First-principles data

formula & symmetry & system & method & remark & equilibrium activation energy Q for diffusion via Nb vacancies in the Nb-rich limit, measured from its lowest-energy site [eV] & equilibrium activation energy Q for diffusion via Nb vacancies in the N-rich limit, measured from its lowest-energy site [eV] \\
\hline
Nb4N3 & I4/mmm, #139 & Al impurity, rich limits from the elemental reference phases or the onset of spontaneous vacancy formation, neglecting secondary compound phases & DFT-r2SCAN & this method missed its lab check & 4.97 & 3.34 \\
Nb2N & P-31m & dissolved Cu, rich limits set by the pure elements or spontaneous vacancies, ignoring other compounds & PBEsol on r²SCAN geometries & the same calculation in r2SCAN missed its lab check & 5.89 & 4.28 \\